Fr2NiF6 [Fm-3m], +1.5% biaxial strain in the (001) plane by BEEF-vdW => calculated minimum direct band gap 2.022 eV